Relaxed structures from a DFT study of N2O adsorbed on Mo(110) precovered with 1.7 PhEt per nm²

They can include metastable forms and reference structures, such as a clean host or a free molecule. Learned potentials proposed many of the starting structures, and made any amorphous part.

A slab (C24H30Mo100N2O), relaxed in rev-vdW-DF2 with the first 50 atoms held:
157
Lattice="13.6343 0 0 -4.5448 12.8545 0 0 0 25" pbc="T T F"
Mo 0 0 6
Mo 2.727 0 6
Mo 5.454 0 6
Mo 8.181 0 6
Mo 10.907 0 6
Mo -0.909 2.571 6
Mo 1.818 2.571 6
Mo 4.545 2.571 6
Mo 7.272 2.571 6
Mo 9.998 2.571 6
Mo -1.818 5.142 6
Mo 0.909 5.142 6
Mo 3.636 5.142 6
Mo 6.363 5.142 6
Mo 9.089 5.142 6
Mo -2.727 7.713 6
Mo 0 7.713 6
Mo 2.727 7.713 6
Mo 5.454 7.713 6
Mo 8.181 7.713 6
Mo -3.636 10.284 6
Mo -0.909 10.284 6
Mo 1.818 10.284 6
Mo 4.545 10.284 6
Mo 7.272 10.284 6
Mo 0.909 1.286 8.226
Mo 3.636 1.286 8.226
Mo 6.363 1.286 8.226
Mo 9.089 1.286 8.226
Mo 11.816 1.286 8.226
Mo 0 3.856 8.226
Mo 2.727 3.856 8.226
Mo 5.454 3.856 8.226
Mo 8.181 3.856 8.226
Mo 10.907 3.856 8.226
Mo -0.909 6.427 8.226
Mo 1.818 6.427 8.226
Mo 4.545 6.427 8.226
Mo 7.272 6.427 8.226
Mo 9.999 6.427 8.226
Mo -1.818 8.998 8.226
Mo 0.909 8.998 8.226
Mo 3.636 8.998 8.226
Mo 6.363 8.998 8.226
Mo 9.089 8.998 8.226
Mo -2.727 11.569 8.226
Mo 0 11.569 8.226
Mo 2.727 11.569 8.226
Mo 5.454 11.569 8.226
Mo 8.181 11.569 8.226
Mo 5.439 0.002 10.443
Mo 10.908 0.004 10.438
Mo 4.553 2.566 10.432
Mo 12.721 2.576 10.43
Mo 0.92 5.113 10.45
Mo 6.359 5.131 10.436
Mo 9.063 5.143 10.448
Mo 8.193 7.708 10.424
Mo 4.562 10.305 10.405
Mo -1.817 12.843 10.436
Mo 13.62 0.013 10.47
Mo 1.829 2.549 10.465
Mo 7.277 2.579 10.462
Mo 10.018 2.564 10.451
Mo 3.644 5.139 10.488
Mo 11.801 5.156 10.472
Mo 0.016 7.694 10.488
Mo 2.734 7.703 10.474
Mo 5.462 7.717 10.465
Mo 10.9 7.73 10.452
Mo -3.64 10.295 10.452
Mo -0.917 10.279 10.452
Mo 1.831 10.272 10.468
Mo 7.272 10.287 10.473
Mo 3.639 12.851 10.454
Mo 0.904 1.292 12.532
Mo 2.701 11.55 12.54
Mo 6.37 1.274 12.631
Mo 9.092 1.298 12.635
Mo 2.693 3.805 12.634
Mo 0.017 3.859 12.581
Mo 8.248 3.862 12.557
Mo 10.934 3.878 12.556
Mo -0.866 6.413 12.576
Mo 4.602 6.406 12.633
Mo -1.835 8.957 12.605
Mo 3.616 8.99 12.629
Mo 6.352 9.003 12.551
Mo 0.003 11.52 12.571
Mo -2.733 11.561 12.567
Mo 8.192 11.576 12.646
Mo 3.64 1.23 12.712
Mo 11.823 1.303 12.725
Mo 5.444 3.843 12.704
Mo 1.844 6.44 12.735
Mo 7.283 6.445 12.669
Mo 10.015 6.399 12.749
Mo 9.091 8.974 12.698
Mo 0.808 9.089 12.67
Mo 5.448 11.554 12.707
N 2.076 8.138 13.935
O 3.544 6.575 14.37
N 3.205 8.047 14.622
C 7.513 8.157 14.634
C 7.774 12.728 14.748
C 9.478 0.217 14.781
C 5.149 1.174 14.755
C 10.365 1.375 14.783
C 5.957 2.39 14.772
C 3.087 2.527 14.754
C 3.885 3.746 14.758
C 8.503 5.893 14.774
C 9.975 7.898 14.812
C 6.89 11.566 14.78
C 3.709 1.23 14.922
C 11.797 1.215 14.938
C 5.318 3.676 14.913
C 9.865 6.439 14.907
C 7.33 6.728 14.851
H 6.626 8.764 14.906
C 8.823 8.762 14.87
C 5.469 11.742 14.926
H 5.62 0.25 15.109
H 8.45 0.361 15.128
H 6.982 2.312 15.147
H 9.951 2.322 15.145
H 2.058 2.611 15.119
H 3.412 4.668 15.106
H 8.395 4.849 15.108
H 8.797 12.579 15.113
H -2.706 8.318 15.167
H 7.298 10.645 15.188
H 6.421 6.38 15.343
H 8.921 9.71 15.403
H 4.875 10.967 15.412
H 1.958 0.124 15.472
H 12.342 3.213 15.519
H 5.832 4.473 15.451
H 10.803 4.625 15.537
H -1.089 12.044 15.535
H 0.021 2.043 15.581
H -1.763 6.03 15.569
C 3.023 0.18 15.768
C 12.581 2.174 15.804
C 10.841 5.7 15.797
C 3.137 0.47 17.27
C 12.328 1.962 17.301
C 10.542 5.886 17.29
H 2.678 1.439 17.52
H 11.267 2.121 17.547
H 9.528 5.534 17.537
H 4.191 0.506 17.584
H 12.593 0.938 17.606
H 10.606 6.947 17.574
H -0.708 2.663 17.903
H 11.259 5.324 17.908
H -1.911 12.545 17.86

A slab (C24H30Mo100N2O), relaxed in rev-vdW-DF2 with the first 50 atoms held:
157
Lattice="13.6343 0 0 -4.5448 12.8545 0 0 0 25" pbc="T T F"
Mo 0 0 6
Mo 2.727 0 6
Mo 5.454 0 6
Mo 8.181 0 6
Mo 10.907 0 6
Mo -0.909 2.571 6
Mo 1.818 2.571 6
Mo 4.545 2.571 6
Mo 7.272 2.571 6
Mo 9.998 2.571 6
Mo -1.818 5.142 6
Mo 0.909 5.142 6
Mo 3.636 5.142 6
Mo 6.363 5.142 6
Mo 9.089 5.142 6
Mo -2.727 7.713 6
Mo 0 7.713 6
Mo 2.727 7.713 6
Mo 5.454 7.713 6
Mo 8.181 7.713 6
Mo -3.636 10.284 6
Mo -0.909 10.284 6
Mo 1.818 10.284 6
Mo 4.545 10.284 6
Mo 7.272 10.284 6
Mo 0.909 1.286 8.226
Mo 3.636 1.286 8.226
Mo 6.363 1.286 8.226
Mo 9.089 1.286 8.226
Mo 11.816 1.286 8.226
Mo 0 3.856 8.226
Mo 2.727 3.856 8.226
Mo 5.454 3.856 8.226
Mo 8.181 3.856 8.226
Mo 10.907 3.856 8.226
Mo -0.909 6.427 8.226
Mo 1.818 6.427 8.226
Mo 4.545 6.427 8.226
Mo 7.272 6.427 8.226
Mo 9.999 6.427 8.226
Mo -1.818 8.998 8.226
Mo 0.909 8.998 8.226
Mo 3.636 8.998 8.226
Mo 6.363 8.998 8.226
Mo 9.089 8.998 8.226
Mo -2.727 11.569 8.226
Mo 0 11.569 8.226
Mo 2.727 11.569 8.226
Mo 5.454 11.569 8.226
Mo 8.181 11.569 8.226
Mo 5.437 0.008 10.442
Mo 10.907 0 10.44
Mo 4.551 2.569 10.435
Mo 12.724 2.568 10.429
Mo 9.086 5.138 10.442
Mo 10.905 7.715 10.442
Mo -0.919 10.285 10.433
Mo 4.564 10.305 10.411
Mo -1.824 12.849 10.439
Mo 13.615 0.013 10.462
Mo 1.826 2.554 10.461
Mo 7.278 2.582 10.458
Mo 10.02 2.56 10.464
Mo 0.909 5.126 10.453
Mo 3.636 5.142 10.491
Mo 6.357 5.147 10.451
Mo 11.805 5.147 10.466
Mo 0 7.707 10.494
Mo 2.733 7.702 10.475
Mo 5.451 7.73 10.458
Mo 8.196 7.696 10.451
Mo -3.63 10.288 10.462
Mo 1.833 10.278 10.455
Mo 7.267 10.28 10.461
Mo 3.639 12.849 10.454
Mo 0.895 1.292 12.537
Mo 10.915 3.844 12.539
Mo 8.217 3.871 12.547
Mo -2.734 11.604 12.549
Mo 2.7 11.564 12.532
Mo 6.372 1.282 12.643
Mo 9.081 1.284 12.637
Mo 0.001 3.84 12.574
Mo 2.694 3.808 12.634
Mo -0.894 6.386 12.642
Mo 7.243 6.43 12.566
Mo 3.615 8.984 12.627
Mo 6.387 8.96 12.55
Mo 9.077 8.99 12.647
Mo 0.845 9.128 12.608
Mo 0.002 11.548 12.557
Mo 8.184 11.563 12.636
Mo 3.643 1.238 12.713
Mo 11.811 1.283 12.741
Mo 5.44 3.857 12.72
Mo 1.839 6.434 12.719
Mo 4.615 6.416 12.665
Mo 9.986 6.41 12.724
Mo -1.821 8.997 12.728
Mo 5.441 11.533 12.7
N 2.037 8.14 13.918
O 3.499 6.573 14.362
N 3.166 8.05 14.612
C 9.441 0.053 14.772
C 5.175 1.219 14.76
C 10.277 1.25 14.77
C 3.073 2.509 14.77
C 5.951 2.455 14.79
C 3.839 3.746 14.773
C -2.174 6.356 14.75
C -1.315 7.537 14.774
C 9.459 7.802 14.773
C 10.311 8.988 14.794
C 6.923 11.493 14.777
C 7.759 12.691 14.773
C 3.732 1.229 14.923
C 5.273 3.72 14.931
C 10.025 6.476 14.931
C -1.897 8.845 14.944
C 5.495 11.606 14.919
C 11.716 1.153 14.95
H 8.409 0.152 15.119
H 5.67 0.305 15.109
H 9.824 2.174 15.147
H 2.04 2.563 15.129
H 3.34 4.66 15.11
H -1.733 5.419 15.109
H -0.284 7.415 15.119
H 8.431 7.915 15.135
H 7.371 10.558 15.127
H 8.784 12.585 15.147
H 6.978 2.402 15.164
H 9.875 9.922 15.161
H 5.764 4.549 15.441
H -1.323 9.624 15.445
H 4.931 10.797 15.385
H 2.017 0.062 15.463
H 9.622 4.446 15.485
H -0.997 12.033 15.512
H -0.143 2.162 15.6
H 12.041 3.166 15.61
H 8.215 5.514 15.558
C 3.08 0.15 15.759
C 12.413 2.152 15.845
C 9.297 5.461 15.784
C 3.188 0.422 17.265
C 12.215 1.85 17.336
C 9.538 5.668 17.285
H 2.697 1.371 17.529
H 10.608 5.578 17.526
H 4.242 0.49 17.577
H 12.612 0.855 17.592
H 11.147 1.863 17.601
H 9.204 6.668 17.603
H -1.833 12.472 17.846
H 8.99 4.921 17.879
H -0.903 2.594 17.961

A slab (C24H30Mo100N2O), relaxed in rev-vdW-DF2 with the first 50 atoms held:
157
Lattice="13.6343 0 0 -4.5448 12.8545 0 0 0 25" pbc="T T F"
Mo 0 0 6
Mo 2.727 0 6
Mo 5.454 0 6
Mo 8.181 0 6
Mo 10.907 0 6
Mo -0.909 2.571 6
Mo 1.818 2.571 6
Mo 4.545 2.571 6
Mo 7.272 2.571 6
Mo 9.998 2.571 6
Mo -1.818 5.142 6
Mo 0.909 5.142 6
Mo 3.636 5.142 6
Mo 6.363 5.142 6
Mo 9.089 5.142 6
Mo -2.727 7.713 6
Mo 0 7.713 6
Mo 2.727 7.713 6
Mo 5.454 7.713 6
Mo 8.181 7.713 6
Mo -3.636 10.284 6
Mo -0.909 10.284 6
Mo 1.818 10.284 6
Mo 4.545 10.284 6
Mo 7.272 10.284 6
Mo 0.909 1.286 8.226
Mo 3.636 1.286 8.226
Mo 6.363 1.286 8.226
Mo 9.089 1.286 8.226
Mo 11.816 1.286 8.226
Mo 0 3.856 8.226
Mo 2.727 3.856 8.226
Mo 5.454 3.856 8.226
Mo 8.181 3.856 8.226
Mo 10.907 3.856 8.226
Mo -0.909 6.427 8.226
Mo 1.818 6.427 8.226
Mo 4.545 6.427 8.226
Mo 7.272 6.427 8.226
Mo 9.999 6.427 8.226
Mo -1.818 8.998 8.226
Mo 0.909 8.998 8.226
Mo 3.636 8.998 8.226
Mo 6.363 8.998 8.226
Mo 9.089 8.998 8.226
Mo -2.727 11.569 8.226
Mo 0 11.569 8.226
Mo 2.727 11.569 8.226
Mo 5.454 11.569 8.226
Mo 8.181 11.569 8.226
Mo 10.9 0.007 10.433
Mo 4.547 2.571 10.431
Mo 12.717 2.583 10.433
Mo 0.919 5.12 10.444
Mo 9.076 5.132 10.447
Mo 6.354 5.156 10.444
Mo -2.728 7.715 10.443
Mo -3.613 10.281 10.449
Mo -0.915 10.296 10.435
Mo 4.553 10.307 10.399
Mo 5.436 0.011 10.454
Mo 13.618 0.007 10.465
Mo 1.821 2.55 10.46
Mo 7.282 2.573 10.47
Mo 10.017 2.568 10.455
Mo 3.636 5.145 10.491
Mo 11.806 5.147 10.473
Mo -0.002 7.707 10.497
Mo 2.727 7.707 10.479
Mo 5.45 7.731 10.464
Mo 8.19 7.694 10.454
Mo 1.825 10.283 10.461
Mo 7.276 10.276 10.473
Mo 3.635 12.849 10.457
Mo -1.832 12.852 10.451
Mo 8.201 3.878 12.544
Mo 0.86 1.287 12.563
Mo 6.351 1.3 12.643
Mo -0.006 3.842 12.573
Mo 2.672 3.796 12.634
Mo 10.881 3.844 12.589
Mo -0.867 6.362 12.6
Mo 7.268 6.456 12.593
Mo 3.613 9.004 12.627
Mo 6.353 9.012 12.561
Mo 0.812 9.115 12.638
Mo -0.005 11.54 12.564
Mo 8.208 11.549 12.573
Mo -2.75 11.575 12.577
Mo 2.72 11.572 12.559
Mo 3.638 1.244 12.724
Mo 11.789 1.271 12.696
Mo 5.436 3.895 12.691
Mo 1.827 6.441 12.722
Mo 4.608 6.417 12.671
Mo 10.002 6.425 12.682
Mo -1.855 8.977 12.722
Mo 9.053 9.019 12.746
Mo 5.443 11.577 12.674
Mo 9.063 1.292 12.751
N 2.047 8.144 13.915
O 3.501 6.577 14.366
C -2.125 7.146 14.593
N 3.17 8.052 14.613
C 7.07 12.364 14.581
C 5.208 1.325 14.736
C 10.59 1.735 14.829
C 3.023 2.472 14.805
C 5.902 2.613 14.774
C 3.703 3.749 14.796
C 9.054 7.357 14.819
H 7.965 11.745 14.829
C 11.798 0.942 14.868
C 9.264 1.13 14.932
C 3.767 1.237 14.931
C 5.139 3.824 14.911
H -1.247 6.508 14.858
C 10.218 6.517 14.864
C -1.922 8.578 14.892
C 9.177 8.806 14.92
C -3.122 9.386 14.858
C 5.788 11.71 14.86
C 4.622 12.535 14.887
H 5.764 0.447 15.089
H 3.149 4.636 15.119
H 8.095 6.924 15.141
H 1.989 2.46 15.16
H 6.924 2.636 15.153
H 10.672 2.771 15.189
H -3.031 10.415 15.232
H 3.684 12.086 15.234
H 0.251 0.913 15.333
H 10.165 5.529 15.325
H 5.757 10.716 15.312
H 5.583 4.691 15.4
H 8.387 9.361 15.433
H 8.498 1.674 15.488
H -0.783 12.042 15.528
H -2.38 12.796 15.531
H -0.539 2.476 15.615
H 0.095 8.377 15.604
C 12.961 1.384 15.724
H -0.544 10.015 15.712
C 3.225 0.117 15.789
C -0.811 8.955 15.852
C 12.785 1.012 17.203
C 3.365 0.397 17.291
C -1.209 8.703 17.313
H 8.144 12.777 17.326
H -1.465 7.645 17.476
H 4.42 0.548 17.566
H 2.81 1.304 17.575
H 11.879 1.478 17.618
H -2.087 9.306 17.595
H 0.012 1.347 17.8
H -1.57 12.411 17.885
H -0.384 8.96 17.994

A slab (C24H30Mo100N2O), relaxed in rev-vdW-DF2 with the first 50 atoms held:
157
Lattice="13.6343 0 0 -4.5448 12.8545 0 0 0 27.5" pbc="T T F"
Mo 0 0 6
Mo 2.727 0 6
Mo 5.454 0 6
Mo 8.181 0 6
Mo 10.907 0 6
Mo -0.909 2.571 6
Mo 1.818 2.571 6
Mo 4.545 2.571 6
Mo 7.272 2.571 6
Mo 9.998 2.571 6
Mo -1.818 5.142 6
Mo 0.909 5.142 6
Mo 3.636 5.142 6
Mo 6.363 5.142 6
Mo 9.089 5.142 6
Mo -2.727 7.713 6
Mo 0 7.713 6
Mo 2.727 7.713 6
Mo 5.454 7.713 6
Mo 8.181 7.713 6
Mo -3.636 10.284 6
Mo -0.909 10.284 6
Mo 1.818 10.284 6
Mo 4.545 10.284 6
Mo 7.272 10.284 6
Mo 0.909 1.286 8.226
Mo 3.636 1.286 8.226
Mo 6.363 1.286 8.226
Mo 9.089 1.286 8.226
Mo 11.816 1.286 8.226
Mo 0 3.856 8.226
Mo 2.727 3.856 8.226
Mo 5.454 3.856 8.226
Mo 8.181 3.856 8.226
Mo 10.907 3.856 8.226
Mo -0.909 6.427 8.226
Mo 1.818 6.427 8.226
Mo 4.545 6.427 8.226
Mo 7.272 6.427 8.226
Mo 9.999 6.427 8.226
Mo -1.818 8.998 8.226
Mo 0.909 8.998 8.226
Mo 3.636 8.998 8.226
Mo 6.363 8.998 8.226
Mo 9.089 8.998 8.226
Mo -2.727 11.569 8.226
Mo 0 11.569 8.226
Mo 2.727 11.569 8.226
Mo 5.454 11.569 8.226
Mo 8.181 11.569 8.226
Mo -0.893 2.574 10.447
Mo 4.549 2.566 10.435
Mo 6.372 5.141 10.438
Mo 11.814 5.127 10.449
Mo 0.004 7.705 10.444
Mo 8.195 7.715 10.438
Mo 1.829 10.291 10.45
Mo 6.368 12.847 10.435
Mo -0.005 0.013 10.462
Mo 1.828 2.564 10.465
Mo 7.253 2.576 10.45
Mo 9.996 2.574 10.477
Mo 0.895 5.141 10.462
Mo 3.631 5.144 10.477
Mo 9.086 5.152 10.462
Mo -2.714 7.699 10.471
Mo 2.718 7.731 10.45
Mo 5.472 7.707 10.469
Mo -0.901 10.272 10.463
Mo 4.547 10.264 10.45
Mo 7.257 10.282 10.462
Mo 9.979 10.294 10.455
Mo -1.811 12.849 10.451
Mo 3.647 12.842 10.462
Mo 0.916 12.852 10.462
Mo 0.939 1.257 12.595
Mo 3.647 1.277 12.586
Mo 6.374 1.269 12.589
Mo 9.065 1.3 12.582
Mo 0.023 3.845 12.575
Mo 2.74 3.82 12.579
Mo 10.932 3.864 12.572
Mo 4.52 6.447 12.575
Mo 10.011 6.409 12.587
Mo -1.863 9.035 12.604
Mo 3.649 8.995 12.584
Mo 6.394 8.99 12.587
Mo 9.101 8.979 12.573
Mo -2.685 11.558 12.595
Mo -0.005 11.577 12.595
Mo 2.722 11.568 12.577
Mo 11.837 1.269 12.681
Mo 5.477 3.85 12.692
Mo -0.888 6.431 12.692
Mo 7.278 6.41 12.69
Mo 0.904 8.989 12.688
Mo 8.217 11.54 12.742
Mo 5.474 11.563 12.682
Mo 8.216 3.833 12.754
Mo 1.856 6.402 12.753
C 10.275 0.558 14.578
C 5.637 5.586 14.583
C -0.659 8.239 14.587
C 12.714 0.315 14.838
H 9.39 1.188 14.833
H 4.751 6.216 14.831
C 1.784 8.031 14.82
H -1.547 8.866 14.847
C 11.572 1.198 14.858
C 6.663 3.364 14.857
C 7.987 3.963 14.945
C 5.456 4.151 14.869
C 8.09 5.412 14.892
C 0.341 5.995 14.907
C 6.92 6.234 14.872
C 1.667 6.582 14.939
C -0.831 6.813 14.878
C 0.629 8.899 14.861
C 6.701 11.153 14.895
C 8.033 11.724 14.933
C 5.538 11.986 14.865
H 0.039 0.735 15.173
H 6.579 2.322 15.196
H 10.956 3.239 15.205
H 3.327 4.069 15.219
H 9.029 5.856 15.243
H 2.738 8.463 15.157
H 6.591 10.121 15.247
H 0.249 4.962 15.26
H -1.753 6.457 15.343
H 6.941 7.22 15.343
H 4.614 11.648 15.34
H -0.111 10.857 15.355
H 8.836 11.153 15.402
H 8.774 3.407 15.458
H 2.46 6.036 15.453
H 4.197 2.585 15.607
H -0.983 2.897 15.572
H 1.633 10.656 15.575
C 11.632 2.48 15.657
C 4.265 3.684 15.676
C 0.662 10.147 15.715
C 11.265 2.279 17.133
C 4.338 4.124 17.144
H 10.239 1.894 17.238
H 4.367 5.223 17.224
C 0.43 9.841 17.201
H -0.549 9.362 17.355
H 11.944 1.552 17.605
H 5.245 3.73 17.626
H 1.201 9.157 17.587
H 11.333 3.226 17.691
H 3.463 3.762 17.706
H 0.456 10.763 17.8
O 2.189 6.375 19.209
N 3.077 6.057 19.933
N 3.926 5.756 20.624

A slab (C24H30Mo100N2O), relaxed in rev-vdW-DF2 with the first 50 atoms held:
157
Lattice="13.6343 0 0 -4.5448 12.8545 0 0 0 27.5" pbc="T T F"
Mo 0 0 6
Mo 2.727 0 6
Mo 5.454 0 6
Mo 8.181 0 6
Mo 10.907 0 6
Mo -0.909 2.571 6
Mo 1.818 2.571 6
Mo 4.545 2.571 6
Mo 7.272 2.571 6
Mo 9.998 2.571 6
Mo -1.818 5.142 6
Mo 0.909 5.142 6
Mo 3.636 5.142 6
Mo 6.363 5.142 6
Mo 9.089 5.142 6
Mo -2.727 7.713 6
Mo 0 7.713 6
Mo 2.727 7.713 6
Mo 5.454 7.713 6
Mo 8.181 7.713 6
Mo -3.636 10.284 6
Mo -0.909 10.284 6
Mo 1.818 10.284 6
Mo 4.545 10.284 6
Mo 7.272 10.284 6
Mo 0.909 1.286 8.226
Mo 3.636 1.286 8.226
Mo 6.363 1.286 8.226
Mo 9.089 1.286 8.226
Mo 11.816 1.286 8.226
Mo 0 3.856 8.226
Mo 2.727 3.856 8.226
Mo 5.454 3.856 8.226
Mo 8.181 3.856 8.226
Mo 10.907 3.856 8.226
Mo -0.909 6.427 8.226
Mo 1.818 6.427 8.226
Mo 4.545 6.427 8.226
Mo 7.272 6.427 8.226
Mo 9.999 6.427 8.226
Mo -1.818 8.998 8.226
Mo 0.909 8.998 8.226
Mo 3.636 8.998 8.226
Mo 6.363 8.998 8.226
Mo 9.089 8.998 8.226
Mo -2.727 11.569 8.226
Mo 0 11.569 8.226
Mo 2.727 11.569 8.226
Mo 5.454 11.569 8.226
Mo 8.181 11.569 8.226
Mo -0.892 2.574 10.447
Mo 4.55 2.566 10.434
Mo 6.372 5.142 10.438
Mo 11.815 5.127 10.446
Mo 0.004 7.705 10.444
Mo 8.195 7.713 10.437
Mo 4.548 10.265 10.449
Mo 6.367 12.846 10.436
Mo -0.006 0.014 10.464
Mo 1.828 2.563 10.464
Mo 7.253 2.577 10.452
Mo 9.996 2.574 10.477
Mo 0.895 5.141 10.46
Mo 3.632 5.144 10.476
Mo 9.087 5.152 10.46
Mo -2.714 7.699 10.47
Mo 2.718 7.732 10.452
Mo 5.471 7.708 10.469
Mo -0.901 10.272 10.463
Mo 1.829 10.292 10.45
Mo 7.258 10.28 10.46
Mo 9.979 10.294 10.455
Mo -1.812 12.85 10.452
Mo 3.646 12.843 10.463
Mo 0.916 12.852 10.461
Mo 0.937 1.256 12.596
Mo 3.648 1.277 12.585
Mo 6.375 1.27 12.59
Mo 9.069 1.3 12.581
Mo 0.02 3.843 12.574
Mo 2.737 3.819 12.578
Mo 10.932 3.866 12.571
Mo 4.519 6.442 12.575
Mo 10.014 6.412 12.585
Mo -1.86 9.038 12.605
Mo 3.65 8.996 12.585
Mo 6.393 8.987 12.584
Mo 9.102 8.978 12.574
Mo -2.683 11.558 12.594
Mo -0.003 11.579 12.595
Mo 2.724 11.569 12.576
Mo 11.834 1.27 12.685
Mo 5.475 3.852 12.693
Mo -0.886 6.431 12.689
Mo 1.855 6.4 12.75
Mo 7.28 6.406 12.688
Mo 0.902 8.989 12.689
Mo 8.216 11.54 12.741
Mo 5.478 11.562 12.68
Mo 8.218 3.835 12.751
C 10.277 0.557 14.582
C 5.627 5.57 14.587
C -0.656 8.243 14.589
C 12.717 0.314 14.831
H 9.392 1.186 14.839
C 6.664 3.351 14.844
H 4.74 6.198 14.838
C 1.787 8.033 14.82
H -1.545 8.869 14.848
C 11.574 1.195 14.862
C 7.986 3.957 14.943
C 5.454 4.136 14.87
C 8.081 5.404 14.904
C 0.344 5.998 14.905
C 6.91 6.223 14.872
C 1.67 6.583 14.937
C -0.828 6.815 14.875
C 0.633 8.901 14.864
C 6.703 11.154 14.903
C 8.036 11.722 14.935
C 5.541 11.984 14.866
H 0.043 0.733 15.167
H 6.583 2.307 15.179
H 10.955 3.234 15.209
H 3.326 4.051 15.212
H 2.742 8.466 15.155
H 0.251 4.964 15.256
H 9.017 5.852 15.255
H -1.751 6.458 15.338
H 6.928 7.211 15.336
H 6.593 10.121 15.253
H -0.098 10.871 15.325
H 4.614 11.643 15.332
H 2.464 6.037 15.449
H 8.84 11.154 15.405
H 8.774 3.399 15.454
H 4.191 2.556 15.573
H -0.982 2.897 15.574
H 1.643 10.659 15.559
C 11.634 2.478 15.661
C 4.262 3.654 15.665
C 0.668 10.16 15.7
C 11.269 2.279 17.138
C 4.326 4.06 17.144
H 10.248 1.88 17.244
C 0.423 9.886 17.191
H 4.369 5.155 17.256
H -0.561 9.416 17.348
H 11.958 1.566 17.616
H 5.222 3.639 17.624
H 1.188 9.207 17.599
H 11.322 3.231 17.688
H 3.441 3.696 17.689
H 0.453 10.823 17.767
N -2.16 11.638 19.56
N -1.566 10.841 20.108
O -0.94 10.007 20.68

A slab (C24H30Mo100), relaxed in rev-vdW-DF2 with the first 50 atoms held:
154
Lattice="13.6343 0 0 -4.5448 12.8545 0 0 0 25" pbc="T T F"
Mo 0 0 6
Mo 2.727 0 6
Mo 5.454 0 6
Mo 8.181 0 6
Mo 10.907 0 6
Mo -0.909 2.571 6
Mo 1.818 2.571 6
Mo 4.545 2.571 6
Mo 7.272 2.571 6
Mo 9.998 2.571 6
Mo -1.818 5.142 6
Mo 0.909 5.142 6
Mo 3.636 5.142 6
Mo 6.363 5.142 6
Mo 9.089 5.142 6
Mo -2.727 7.713 6
Mo 0 7.713 6
Mo 2.727 7.713 6
Mo 5.454 7.713 6
Mo 8.181 7.713 6
Mo -3.636 10.284 6
Mo -0.909 10.284 6
Mo 1.818 10.284 6
Mo 4.545 10.284 6
Mo 7.272 10.284 6
Mo 0.909 1.286 8.226
Mo 3.636 1.286 8.226
Mo 6.363 1.286 8.226
Mo 9.089 1.286 8.226
Mo 11.816 1.286 8.226
Mo 0 3.856 8.226
Mo 2.727 3.856 8.226
Mo 5.454 3.856 8.226
Mo 8.181 3.856 8.226
Mo 10.907 3.856 8.226
Mo -0.909 6.427 8.226
Mo 1.818 6.427 8.226
Mo 4.545 6.427 8.226
Mo 7.272 6.427 8.226
Mo 9.999 6.427 8.226
Mo -1.818 8.998 8.226
Mo 0.909 8.998 8.226
Mo 3.636 8.998 8.226
Mo 6.363 8.998 8.226
Mo 9.089 8.998 8.226
Mo -2.727 11.569 8.226
Mo 0 11.569 8.226
Mo 2.727 11.569 8.226
Mo 5.454 11.569 8.226
Mo 8.181 11.569 8.226
Mo 10.897 0.002 10.432
Mo -0.915 2.584 10.428
Mo 4.545 2.573 10.436
Mo 0.916 5.131 10.442
Mo 2.718 7.718 10.443
Mo 10.901 7.715 10.442
Mo -3.611 10.283 10.45
Mo 4.538 10.292 10.433
Mo 2.718 0 10.455
Mo 5.435 0.009 10.468
Mo 13.622 0.011 10.464
Mo 1.826 2.554 10.466
Mo 7.278 2.575 10.476
Mo 10.014 2.566 10.456
Mo 3.642 5.138 10.465
Mo 9.078 5.135 10.453
Mo 11.8 5.147 10.474
Mo 6.359 5.153 10.451
Mo -0.01 7.712 10.47
Mo 5.444 7.722 10.462
Mo 8.185 7.698 10.459
Mo -0.899 10.291 10.454
Mo 1.822 10.285 10.458
Mo 7.277 10.28 10.471
Mo 3.635 12.85 10.456
Mo 0.871 1.286 12.565
Mo 6.357 1.298 12.64
Mo -0.008 3.852 12.567
Mo 8.2 3.885 12.55
Mo 10.883 3.854 12.591
Mo -0.859 6.384 12.605
Mo 1.814 6.446 12.603
Mo 4.514 6.479 12.569
Mo 7.255 6.452 12.585
Mo 0.927 8.981 12.598
Mo 3.629 9.007 12.598
Mo 6.325 9.009 12.566
Mo 0.012 11.528 12.561
Mo -2.737 11.578 12.58
Mo 2.716 11.555 12.575
Mo 8.213 11.553 12.572
Mo 3.635 1.271 12.734
Mo 11.802 1.28 12.682
Mo 2.689 3.858 12.655
Mo 5.435 3.912 12.705
Mo 9.996 6.447 12.687
Mo -1.829 8.983 12.69
Mo 9.055 9.025 12.75
Mo 5.445 11.598 12.693
Mo 9.063 1.294 12.754
C -2.059 7.209 14.586
C 7.114 12.423 14.586
C 5.195 1.346 14.74
C 10.636 1.797 14.807
C 3.076 2.617 14.788
C 5.951 2.597 14.756
C 3.829 3.861 14.801
H -1.18 6.571 14.849
C -3.042 9.456 14.835
H 8.009 11.805 14.834
C 11.841 1.002 14.856
C 9.31 1.196 14.936
C 3.754 1.339 14.938
C 5.263 3.848 14.924
C 10.283 6.587 14.874
C 9.128 7.433 14.877
C -1.847 8.642 14.862
C 9.257 8.878 14.934
C 5.831 11.775 14.874
C 4.667 12.602 14.911
H 5.709 0.447 15.105
H 6.981 2.569 15.111
H 3.316 4.765 15.144
H 2.047 2.658 15.16
H 10.722 2.839 15.152
H 8.174 7.007 15.213
H -2.942 10.493 15.185
H 0.308 1.017 15.255
H 10.238 5.599 15.335
H 5.805 10.783 15.332
H 3.731 12.158 15.267
H 5.768 4.68 15.414
H 0.228 8.501 15.392
H 8.47 9.45 15.431
H 8.557 1.746 15.504
H 2.102 0.137 15.61
H -0.507 2.562 15.561
H -0.456 10.118 15.572
H -0.883 12.169 15.606
C 13.02 1.468 15.675
C -0.675 9.048 15.729
C 3.172 0.276 15.843
C 12.902 1.094 17.159
C -0.926 8.774 17.218
H 12.84 0.002 17.287
C 3.353 0.602 17.33
H -1.121 7.705 17.395
H 4.42 0.708 17.582
H 2.852 1.547 17.59
H 11.996 1.535 17.602
H -1.799 9.339 17.579
H 0.138 1.454 17.729
H -0.055 9.065 17.824
H -1.614 12.661 17.963
